| formula | space group | theory | result |
|---|---|---|---|
| VCr2Rh9 | P4/mmm | DFT (r2SCAN) | mean Bader charge on vanadium atoms 1.30 e; mean Bader charge on chromium atoms 1.02 e; mean Bader charge on rhodium atoms -0.37 e |
| Sr3PtIn3Ge2 | P-62m | DFT (r2SCAN) | mean Bader charge on strontium atoms 1.34 e; mean Bader charge on platinum atoms -1.52 e; mean Bader charge on indium atoms 0.08 e; mean Bader charge on germanium atoms -1.36 e |
| Ba2SrWO6 | C2/m | DFT (r2SCAN) | mean Bader charge on barium atoms 1.60 e; mean Bader charge on strontium atoms 1.59 e; mean Bader charge on tungsten atoms 3.14 e; mean Bader charge on oxygen atoms -1.32 e |
| Sr3Ir3Ga8 | Immm | DFT (r2SCAN) | mean Bader charge on strontium atoms 1.33 e; mean Bader charge on iridium atoms -1.13 e; mean Bader charge on gallium atoms -0.08 e |
| Cs2KMn3Cl9 | R3m | r2SCAN+U+rVV10 | mean Bader charge on cesium atoms 0.88 e; mean Bader charge on potassium atoms 0.91 e; mean Bader charge on manganese atoms 1.44 e; mean Bader charge on chlorine atoms -0.78 e |
| Y2CoNi3Si4 | P-4m2 | DFT (r2SCAN) | mean Bader charge on yttrium atoms 1.73 e; mean Bader charge on cobalt atoms -0.50 e; mean Bader charge on nickel atoms -0.91 e; mean Bader charge on silicon atoms -0.06 e |
| La2NiRh | Fm-3m | DFT (r2SCAN) | mean Bader charge on lanthanum atoms 1.27 e; mean Bader charge on nickel atoms -1.02 e; mean Bader charge on rhodium atoms -1.51 e |
| BaSrPt2Ga4 | Amm2 | DFT (r2SCAN) | mean Bader charge on barium atoms 1.23 e; mean Bader charge on strontium atoms 1.40 e; mean Bader charge on platinum atoms -1.48 e; mean Bader charge on gallium atoms 0.08 e |
| Fe3Co | P2/m | DFT (r2SCAN) | mean Bader charge on iron atoms 0.07 e; mean Bader charge on cobalt atoms -0.20 e |
| AgZn3 | Imm2 | DFT (r2SCAN) | mean Bader charge on silver atoms -0.31 e; mean Bader charge on zinc atoms 0.10 e |
| MgFe2RuC | P4/mmm | DFT (r2SCAN) | mean Bader charge on magnesium atoms 1.58 e; mean Bader charge on iron atoms 0.22 e; mean Bader charge on ruthenium atoms -0.65 e; mean Bader charge on carbon atoms -1.37 e |
| La2Cu3InGe4 | P-4m2 | DFT (r2SCAN) | mean Bader charge on lanthanum atoms 1.53 e; mean Bader charge on copper atoms -0.23 e; mean Bader charge on indium atoms 0.25 e; mean Bader charge on germanium atoms -0.65 e |
| Sr2FeRh2 | C2/c | DFT (r2SCAN) | mean Bader charge on strontium atoms 1.25 e; mean Bader charge on iron atoms 0.13 e; mean Bader charge on rhodium atoms -1.32 e |
| TaMnFeAl | F-43m | DFT (r2SCAN) | mean Bader charge on tantalum atoms 0.47 e; mean Bader charge on manganese atoms -0.43 e; mean Bader charge on iron atoms -0.81 e; mean Bader charge on aluminum atoms 0.77 e |
| SrPd3O6 | Cmmm | DFT (r2SCAN) | mean Bader charge on strontium atoms 1.61 e; mean Bader charge on palladium atoms 1.32 e; mean Bader charge on oxygen atoms -0.93 e |
| Sr2YFe2GaO7 | Cc | r2SCAN+U | mean Bader charge on strontium atoms 1.60 e; mean Bader charge on yttrium atoms 2.20 e; mean Bader charge on iron atoms 1.35 e; mean Bader charge on gallium atoms 1.86 e; mean Bader charge on oxygen atoms -1.42 e |
| Na2CaPuF8 | I-4m2 | r2SCAN+U | mean Bader charge on sodium atoms 0.91 e; mean Bader charge on calcium atoms 1.70 e; mean Bader charge on plutonium atoms 2.79 e; mean Bader charge on fluorine atoms -0.79 e |
| Sc2MgAg6 | C2/m | DFT (r2SCAN) | mean Bader charge on scandium atoms 1.57 e; mean Bader charge on magnesium atoms 1.56 e; mean Bader charge on silver atoms -0.78 e |
| NaNpVCl6 | P-31c | r2SCAN+U | mean Bader charge on sodium atoms 0.90 e; mean Bader charge on neptunium atoms 2.11 e; mean Bader charge on vanadium atoms 1.46 e; mean Bader charge on chlorine atoms -0.74 e |
| ScPtP | P-62m | DFT (r2SCAN) | mean Bader charge on scandium atoms 1.65 e; mean Bader charge on platinum atoms -0.83 e; mean Bader charge on phosphorus atoms -0.82 e |
| Ta2Pt | Fmmm | DFT (r2SCAN) | mean Bader charge on tantalum atoms 0.59 e; mean Bader charge on platinum atoms -1.17 e |
| GdNiCuSi2 | I-4m2 | DFT (r2SCAN) | mean Bader charge on gadolinium atoms 1.58 e; mean Bader charge on nickel atoms -0.52 e; mean Bader charge on copper atoms -0.35 e; mean Bader charge on silicon atoms -0.35 e |
| HfCoIr | Imma | DFT (r2SCAN) | mean Bader charge on hafnium atoms 1.65 e; mean Bader charge on cobalt atoms -0.11 e; mean Bader charge on iridium atoms -1.54 e |
| Ag5ZnSn | P4/mmm | DFT (r2SCAN) | mean Bader charge on silver atoms -0.11 e; mean Bader charge on zinc atoms 0.27 e; mean Bader charge on tin atoms 0.27 e |